Calculated properties

Calculations on PbH4 [Cmcm] (with the lattice vectors of SnH4) with DFT (PBEsol) yield an average nearest-neighbor distance ⟨dNN⟩ of 1.097 Å and an avg. NN distance at the Pb site (3 neighbors) of 2.658 Å.
Calculations on a freestanding sheet of Ge2MoCrTe6 (uniaxial ΔL/L0 = +1% along the in-plane direction orthogonal to a shortest lattice vector) with DFT (PBE) yield an average nearest-neighbor distance ⟨dNN⟩ of 2.624 Å, an out-of-plane distance between the outermost atoms of 3.468 Å, a shortest Cr–X distance (X in the first shell) of 2.782 Å, a longest Cr–X distance (X = first-shell neighbor) of 2.790 Å and a lateral strain ε_lat (in-plane) of -0.237 %.
With DFT (PBEsol), we obtain for Ni2AsBr [P-6m2] (with the lattice vectors of Ni2PBr) an average nearest-neighbor distance ⟨dNN⟩ of 2.392 Å and an avg. NN distance at the As site (6 neighbors) of 2.318 Å.
Calculations on ordered Hg0.2Cd0.8S0.6Se0.4 [Cm] (with the lattice vectors of HgZn4S3Se2) with DFT (PBEsol) yield an average nearest-neighbor distance ⟨dNN⟩ of 2.448 Å and an avg. NN distance at the Cd site (4 neighbors) of 2.537 Å.
With DFT (PBEsol), we obtain for BiNaPI [R3m] (with the lattice vectors of AgBiPI) an average nearest-neighbor distance ⟨dNN⟩ of 2.819 Å and an avg. NN distance at the Na site (6 neighbors) of 2.920 Å.
Calculations on a freestanding sheet of Bi2Te2S (under an in-plane biaxial strain of +1%) with DFT (PBE) yield an average nearest-neighbor distance ⟨dNN⟩ of 3.049 Å, an out-of-plane distance between the outermost atoms of 7.016 Å, a shortest S–X distance (X in the first shell) of 3.041 Å and a longest S–X distance (X = first-shell neighbor) of 3.041 Å.
With PBE+D3(BJ), we obtain for ordered HfS1.75Se0.25 [P3m1] ((0001)-plane biaxial strain: -2.25%, cell clamped out of plane) an average nearest-neighbor distance ⟨dNN⟩ of 2.529 Å, a shortest S–X distance (X in the first shell) of 2.517 Å and a longest S–X distance (X = first-shell neighbor) of 2.531 Å.
Calculations on a freestanding sheet of SnSSe with DFT (PBE) yield an average nearest-neighbor distance ⟨dNN⟩ of 2.640 Å, an out-of-plane distance between the outermost atoms of 3.237 Å, a unit-cell parameter a of 3.782 Å, a b of 6.535 Å and an avg. NN distance at the Sn site (6 neighbors) of 2.668 Å.